compound  space group  case  method  remark  result
breakdown of Al(CH3)Cl2 already adsorbed on Al/Co-terminated CoAl(110) into AlCl2* and CH3*  -  -  r2SCAN+rVV10//rev-vdW-DF2  this method puts whole depositions too far uphill; the slab's lower magnetic state isn't used  reaction energy with each species adsorbed separately -0.64 eV
a-InGaZnO (In:Ga:Zn = 5:1:3)  -  In atom (bonded to 6 O; 2.57 Å from the defect) at an O vacancy holding two H (charge +2; as one H on metal and a hydroxyl; the missing O was bonded to 2 In and 1 Zn; nearest metals In at 2.0 Å, In at 2.1 Å, Zn at 2.3 Å, In at 3.2 Å and Zn at 3.3 Å)  DFT-r2SCAN  such values missed their lab check, which had only other elements; a learned potential made the glass  QCC C_Q for In-115 -136 MHz; electric-field-gradient (EFG) asymmetry η 0.82
amorphous HfO2 surface bearing 6.7 OH groups per nm²  -  reaction O-[C5H13O2Si]* + Hf(OtBu)4 → O-Hf(OtBu)3* + [C5H13O2Si]OtBu* (Hf(OtBu)4 = tetrakis(tert-butoxo)hafnium) at a full inhibitor layer of trimethoxy(propyl)silane (bound by Si(nPr)(OMe)3 + H* → SiC5H13O2* + CH4O; 2.5 per nm²), less one molecule per cell,, cell footprint 1.19 nm²  rev-vdW-DF2//r2SCAN+rVV10  not checked against measurements; an unconfirmed saddle; one patch of a glass that a learned potential made  transition-state level, with the zero of energy at the separated reactants 1.17 eV
(Ca, Si)-codoped w-GaN with Ca on 8.33% and Si on 8.33% of cation sites  -  zero external stress, single Ga40Ca4Si4N48 SQS cell, lowest-lying free (unconstrained) switching path found, 48-f.u. cell  r2SCAN+rVV10  not checked against measurements  polarisation switching barrier 96.3 meV per formula unit
elementary step Si(CH3)3* + * → Si(CH3)2* + CH3* on W(110)  -  -  RPBE//rev-vdW-DF2  -  energy barrier for the surface reaction from the adsorbed initial state 0.51 eV
gas-phase dissociation SiH2Et2 → SiH2Et + C2H5  -  -  ωB97M-V//ωB97X-D3(BJ)  not checked against measurements  dissociation energy at 0 K 3.69 eV
amorphous Ta2O5 surface bearing 4.7 OH groups per nm²  -  reaction O-H* + HfCl4 → O-HfCl3* + HCl at a full inhibitor layer of butylphosphonic acid (bound by BuPO3H2 + OH* → PC4H10O3* + H2O; 4.7 per nm²), less one molecule per cell,, 1.27 nm² surface unit cell, gas-phase pressure of 10 Pa  transition-state theory on r2SCAN+rVV10  not checked against measurements; an unconfirmed saddle; one patch of a glass that a learned potential made; the reference layer relaxed to a lower form; the slab has a lower form; with estimated vibrations  log10(A / s⁻¹) for the reaction from the adsorbed state at 250 °C 13.1; log10[k(250 °C)/s⁻¹] for the adsorbed precursor state reacting -7.8
CN adlayer on the Al-terminated γ-TiAl(110) surface  -  1.37 nm² of surface per periodic cell  r2SCAN+rVV10//rev-vdW-DF2  not checked against measurements; the surface itself rearranges; at best metastable in rev-vdW-DF2; may be far too high, as forms that rebuild the surface were set aside; the slab's lower magnetic state isn't used  adsorbate formation energy, averaged over all adsorbates at 14.6/nm², with respect to CH4(g), NH3(g) and H2(g) 1.81 eV
the gas-phase ion-pair formation e⁻ + TaF2(NH2) → TaF2⁺ + NH2⁻ + e⁻  -  -  CCSD(T)//ωB97X-D3(BJ)  not checked against measurements  thermochemical threshold at 0 K 11.91 eV
an isolated pair of neutral Rh and Bi atoms  -  lowest electronic state found, relative to the separate atoms  scalar-relativistic LDA  not checked against measurements  interaction energy at a separation of 0.9 Å 493.2 eV; interaction energy at a separation of 1 Å 312.8 eV; interaction energy at a separation of 1.1 Å 201.7 eV
amorphous InGaZnO4 (cooled at 270 K/ps)  -  O atom (neighbours Ga at 1.81 Å (which has 4 O), Ga at 1.88 Å (5 O), Zn at 1.97 Å (5 O)), defect-free, quenched sample 4, 1 eV broadening, energy scale calibrated to ZnO's measured peak  r2SCAN with a full core hole  such values missed their lab check; a learned potential made the glass  O K-edge absorption onset at a cross section of 0.25 Mb 532.83 eV; centroid energy of the O K-edge absorption spectrum between 528 and 548 eV 538.68 eV; E_peak (O K-edge XAS, peak 1 of 4) 534.5 eV; position of the 2nd of 4 oxygen K-edge absorption peaks 535.9 eV; O K-edge absorption peak energy (3rd of 4 peaks) 539.8 eV; energy position of peak 4 of 4 in the O K-edge X-ray absorption near-edge structure 541.7 eV
a Si dangling bond (backed by two Ge and one Si) near the interface of HfO2/SiO2 on Si0.75Ge0.25(001) strained to Si  -  0.6 Å into the Si0.75Ge0.25 from interface 4, the lower (001) face of Si0.75Ge0.25 against SiO2, total charge 0, reaction: Si-F + H2O → Si-OH + HF  HISS  one path at one site in one model; not checked against measurements  E_IS − [E(neutral passivated site) + E(H2O, gas)] 0.36 eV; energy of the transition state with respect to a lone neutral passivated site and a free H2O molecule 2.11 eV; ΔE of the final state (reference: passivated site alone at q = 0 and free H2O) 0.69 eV
gaseous GeH3(NH2)  -  name: aminogermane  binary-encounter-Bethe (BEB) theory on Hartree-Fock orbitals with an ωB97M-V threshold  not checked against measurements  total ionisation cross section σ_ion for 70 eV electrons 7.13 Å²; total ionisation cross section σ_ion for 100 eV electrons 6.79 Å²; total ionisation cross section σ_ion for 200 eV electrons 5.21 Å²; total ionisation cross section σ_ion for 500 eV electrons 2.98 Å²; total ionisation cross section σ_ion for 1000 eV electrons 1.78 Å²
yttrium-doped wurtzite AlN, 16.7% of cation sites, column-ordered along the c direction  -  fully relaxed Al40Y8N48 supercell, single-domain  DFT-PBEsol  the same calculation in r2SCAN+rVV10 missed its lab check  piezoelectric strain coefficient d33 9.1 pm/V; piezoelectric strain coefficient d31 -3.9 pm/V; piezoelectric strain coefficient d15 -4.4 pm/V; d33,f with in-plane substrate clamping, along c 6.20 pm/V
GaMe3 adsorbed on amorphous Al2O3 with 7.2 F per nm²  -  0.90 intact molecules per nm²  r2SCAN+rVV10  one small patch, and a learned potential made the glass; the surface is metastable, as it has a lower form; at best metastable, as a reacted form is lower in r2SCAN+rVV10; a bond of the surface opens  substrate deformation energy E_def,sub 1.12 eV; E_def(adsorbate) 1.16 eV; interaction energy of the strained adsorbate and surface in the distortion/interaction analysis -3.25 eV; nonlocal vdW term of the adsorption energy -0.40 eV
intermediate in the aqueous oxidation of the Si-Si bond of SiH-Si under the dimer of a nine-atom cage cut from Si(100) and capped with H (a cluster model of silicon) by HO2⁻  -  3 further explicit waters, etchant at 1 mol/L, multistep oxidation; at this point: with the bond whole  ωB97M-V/SMD//B3LYP-D4  -  Si–Si(leaving group) Wiberg bond index 0.90; IAO charge on the central Si atom -0.01 e; IAO partial charge of the leaving silicon atom 0.58 e
SiO2/Si(001) (model 3)  -  O atom (bonded to 2 Si at 1.63 to 1.64 Å with an angle of 132°; 2.5 Å from the defect's centre; 2.8 Å into the amorphous SiO2 from the interface) at an O vacancy (charge 0; 2.7 Å into the amorphous SiO2 from the interface) in a stack  PBEsol ΔSCF on HSE06 geometries  atoms' shifts narrowly missed their lab check; one small model of the interface  O 1s chemical shift from the average binding energy in the bulk-like region of the amorphous SiO2 in the absence of the defect -0.49 eV; initial-state term of the O 1s XPS chemical shift, measured from the mean peak position within the amorphous SiO2 layer of the model without the defect -0.13 eV; core-hole screening part of the oxygen 1s XPS peak shift from the mean position inside the defect-free amorphous SiO2 layer -0.36 eV
second transition state in the aqueous cleavage of the Si-H bond of Si-H at a corner of a ten-atom cage cut from silicon and capped with H, as on a (111) face (a cluster model of silicon) by F⁻  -  3 further explicit waters, etchant at 1 mol/L, associative path; at this point: Si-H breaks  B3LYP-D4/C-PCM  -  d(Si–H) for the bond to the leaving group 2.674 Å; imag. freq. (abs. value) 156 1/cm
zirconium orthosilicate  I4_1/amd  H–vacancy defect pair (H_i–V_O), most stable configuration of each charge state  DD-r2SCAN  not checked against measurements  lowest of the three principal elastic dipole components, charge -3, Fermi level pinned to the VBM (positive = lattice dilation) 3.2 eV; second-largest principal value of the elastic dipole tensor P_ij at q = -3 with the Fermi level at the valence band edge (positive sign for expansion) 9.8 eV; maximum eigenvalue of the elastic dipole tensor P_ij for q = -3 and E_F = E_VBM (positive = expansive) 16.9 eV
Ir(111), with a quarter layer of O in fcc hollows (2×2)  -  surface Ir atom (bonded to 9 Ir, and to Cl of the adsorbate; 1.2 Å below the adsorbate-free surface's top heavy atom; one of 2 alike) beside intact adsorbed HfCl4, coverage 0.98 per nm²  r2SCAN on r2SCAN+rVV10 geometries  -  atoms-in-molecules (AIM) charge on Ir in the ground state 0.08 e; Bader charge of Ir with the core hole (hole charge included) -0.08 e
α-quartz silicon dioxide  -  O–O defect pair (O_i–O_i), charge 0, spin 1, about C1 symmetry, nucleus: O with 1 O at 1.20 Å, part of the defect and with the most spin  DFT-HSE06  -  ¹⁷O isotropic hyperfine coupling constant -34.9 MHz; anisotropic ¹⁷O hyperfine coupling constant b (A∥ = a + 2b) 47.2 MHz; ¹⁷O quadrupole coupling constant -8.42 MHz; EFG asymmetry (V_xx − V_yy)/V_zz 0.06; spin-up minus spin-down electron count in the atom's Voronoi cell 0.998 electrons; net s-electron spin within the atom's projector augmented-wave sphere 0.014 electrons
wurtzite AlN with Sr on 4.17% of the cation sites and Sn on 4.17% of the cation sites  -  stress-free, one quasi-random Al44Sr2Sn2N48 cell, lowest unconstrained path found for polarization reversal in 48 formula units  HSE06 on r2SCAN+rVV10 geometries  not checked against measurements  polarisation switching barrier 80.7 meV per formula unit
Ru(0001) (clean surface)  -  reaction Ru(EtCp)2 → C14H17Ru* + H* (by C-H scission; Ru(EtCp)2 = bis(ethylcyclopentadienyl)ruthenium) at a full inhibitor layer of benzaldehyde (bound by benzaldehyde → C7H5O* + ½ H2; 2.5 per nm²), cell footprint 1.57 nm²  r2SCAN+rVV10  the inhibitors move aside, over an unknown barrier  transition-state C–H distance (reacting atoms) 1.69 Å; transition-state H–Ru distance (reacting atoms) 1.67 Å; transition-state C–Ru distance (reacting atoms) 2.21 Å
Cu2O(100) with 5.6 bridging OH per nm² (a model of copper's native oxide) versus amorphous SiO2 with 4.1 OH per nm²  -  initial uptake of MoCl5 after the inhibitor butanethiol (100 Pa; a layer with a one-molecule gap in each cell wherever it stays), precursor at 10 Pa  transition-state theory on r2SCAN+rVV10 (no better than guessing on published processes)  this method missed its lab check on sticking probabilities; first steps on ideal surfaces, not a film's selectivity; one patch of a glass that a learned potential made; the slab has a lower form; this approach missed its lab check on selectivity; uptake on SiO2 may be too low; uptake on oxidised Cu may be too low  lg of the uptake rate on surface-oxidised Cu relative to that on SiO2, at 250 °C 0.9; lg of the uptake rate on surface-oxidised Cu relative to that on SiO2, at 400 °C 1.0; lg of the uptake rate on surface-oxidised Cu relative to that on SiO2, at 550 °C 0.7
zincblende aluminum arsenide  F-43m  Cu substituting for Al, net charge -2 e  HSE06 (partly with r2SCAN force constants) + T-matrix  not checked against measurements; the defect's scattering is probably a little low; a weak resonance can come from the cell's size  frequency of resonant phonon scattering 2.1 THz
a-InGaO (In:Ga = 1:5)  -  O atom (bonded to 2 In and 1 Ga; 2.77 Å from the defect) at an O vacancy holding two H (charge 0; as two H on metals; the missing O was bonded to 1 In and 3 Ga; nearest metals Ga at 2.1 Å, Ga at 2.1 Å, In at 2.3 Å, Ga at 2.8 Å and In at 3.5 Å)  HSE06 on r2SCAN geometries  such values missed their lab check; a learned potential made the glass  ¹⁷O QCC (C_Q) 5.21 MHz
CuAl intermetallic  C2/m  Co substituting for Cu, Wyckoff position 2a of Cu, monoclinic cell with β = 125°  LAK + defect scattering theory  not checked against measurements  direction-averaged residual resistivity per atomic percent in the dilute limit 5.38 μΩ cm per at.%
electron-induced heterolytic cleavage ZrF4(OH2) → ZrF3(OH2)⁺ + F⁻ in the gas phase  -  -  ωB97M-V//ωB97X-D3(BJ)  not checked against measurements  thermochemical threshold at 0 K 9.63 eV
hydroxylated monoclinic ZrO2(-111) with 4.5 bridging OH nm⁻²  -  inhibitor layer of pyridine (bound by pyridine → pyridine*), surface cell area 1.33 nm², 0.8 molecules nm⁻²  transition-state theory on r2SCAN+rVV10  this method missed its lab check on layers' densities and losses; this layer may not form  150 °C rate constant for desorption as the intact molecule, as log10(k/s⁻¹) 4.3; 250 °C rate constant for desorption as the intact molecule, as log10(k/s⁻¹) 6.8; 350 °C rate constant for desorption as the intact molecule, as log10(k/s⁻¹) 8.4; 450 °C rate constant for desorption as the intact molecule, as log10(k/s⁻¹) 9.5
4H-SiC  P63mc  Be on Si's site, on the hexagonal site of Si, net spin 2 μB at charge 0 and 1 μB at charge -1  DFT-r2SCAN  the spin is unsure; from an extrapolated curve; such values missed their lab check  Franck–Condon shift d_FC in charge state 0, from the geometry of charge state -1 0.13 eV; S (q = 0, from the q = -1 geometry) 2.0
bcc Mo(110) under a thin melt-quenched Si3N4 layer  -  layer of 50 atoms per nm², mean of 2 samples, 112 Å² surface cell  PBEsol + Boltzmann transport  the same calculation in r2SCAN missed its lab check; a learned potential made the layer  fraction of drift momentum lost in surface scattering, 1 - p (0 if specular) 0.756; surface-scattering contribution to the resistivity–thickness product per surface, thick-film limit, averaged over current directions 7.75 μΩ cm nm; resistivity increase due to surface scattering times film thickness, per surface, for thick films carrying current along [001] 8.98 μΩ cm nm; resistivity increase due to surface scattering times film thickness, per surface, for thick films carrying current along [1-10] 6.50 μΩ cm nm
HfZrO4  P-1  Cu on Hf's site, an ordered alloy, in the growth that favours it most, with chemical potentials relative to the elements of -0.47 eV for Cu and -9.21 eV for Hf  r2SCAN with HSE06 band edges  not checked against measurements  energy of formation for net charge +3 with the electron chemical potential at the VBM 1.49 eV; energy of formation for net charge +2 with the electron chemical potential at the VBM 2.00 eV; energy of formation for net charge +1 with the electron chemical potential at the VBM 2.21 eV; energy of formation for net charge 0 with the electron chemical potential at the VBM 3.71 eV; energy of formation for net charge -1 with the electron chemical potential at the VBM 4.49 eV; energy of formation for net charge -2 with the electron chemical potential at the VBM 6.41 eV